Calculated properties

r²SCAN + Landauer transport gives Ru substituting for Al at the Σ5 (310)[001] symmetric tilt grain boundary in CsCl-type RuAl (3.55 solute atoms per nm²) (remark: this method missed its lab check on pure metals' clean boundaries; may not be converged) a Δγ_GB (specific resistance change from the clean GB) of 0.15 fΩ m², an area-normalized resistance of 2.55 fΩ m², a mean probability of electron backscattering at the interface of 76.9 % and a Landauer conductance divided by cross-sectional area of 0.3017 ×10¹⁵ S/m².
PBEsol predicts that interstitial O at the coincidence interface of tetragonal MoSi2(110) with TiN(001) (one solute atom per 1.06 nm², matched at 6:12 surface cells, rotated by 1.7°, TiN strained by 2.7% and -3.8%) (remark: the same calculation in r2SCAN missed its lab check; an idealized interface, with no sites tried inside the TiN) has a Rice-Wang change in work of separation per solute atom, solute on the MoSi2 fracture surface (negative if embrittling) of -1.27 eV.
LC-ωPBE-D3(BJ)/SMD//B3LYP-D4 gives the Si(NH2)2F-NHSiH3 + H3O⁺ acid hydrolysis reaction in water (Si–N cleavage, silicon nitride cluster model) (1 further explicit water, etchant at 1 mol/L, associative path) (remark: this method missed its lab check; with so few waters the separated reactants lie too high, so the etchant seems too reactive) a ΔG(INT3, adduct) vs. separated reactants at 25 °C of -121.7 kJ/mol, a relative Gibbs energy of TS4 (Si-N bond breaking, 25 °C, separated reactants set to zero) of -97.8 kJ/mol and a product-complex free energy at 25 °C, referenced to the free reactants of -127.5 kJ/mol.
r²SCAN-D4//ωB97X-D3(BJ) predicts that the gas-phase ion-pair formation e⁻ + GeMe3(O2CH) → GeMe3⁺ + O2CH⁻ + e⁻ (remark: not checked against measurements) has an E_th (thermochemical, 0 K) of 7.37 eV.